HSE06 hybrid DFT predicts that a Ru interstitial in 4H-SiC (4H polytype, charge -1, spin 1/2, about C1 symmetry, nucleus: C with 4 Si at 1.85 to 1.89 Å, 4.7 Å from the atom with the most spin) has a ¹³C hyperfine tensor eigenvalue with the smallest absolute value of 20.3 MHz, a middle principal component of the carbon-13 HFC tensor (ordered by magnitude) of 20.4 MHz, an A(¹³C) principal value (largest in magnitude) of 26.3 MHz and a part of the ¹³C hyperfine constant a_iso due to core-electron spin polarization of -1.50 MHz.
HSE06 hybrid DFT gives substitutional N neighboring substitutional Be in diamond (C) (charge +1, spin 1, about C3v symmetry, nucleus: C with 4 C at 1.49 to 1.55 Å, 1.49 Å from the atom with the most spin, mean of 3 alike) a ¹³C hyperfine tensor eigenvalue with the smallest absolute value of -3.08 MHz, a middle principal component of the carbon-13 HFC tensor (ordered by magnitude) of -6.30 MHz, an A(¹³C) principal value (largest in magnitude) of -6.36 MHz and a part of the ¹³C hyperfine constant a_iso due to core-electron spin polarization of -0.40 MHz.